Computed values

| Compound | Space group | Case | Theory | Remark | log10 of the vacancy concentration per host atom required to trap 50% of the C at 100 °C | log10 of the vacancy concentration per host atom required to trap 50% of the C at 400 °C | log10 of the vacancy concentration per host atom required to trap 50% of the C at 800 °C |
|---|---|---|---|---|---|---|---|
| pentatitanium trisilicide | #193 | C bound to the Si vacancy | r2SCAN | not checked against measurements | -5.0 | -3.3 | -2.5 |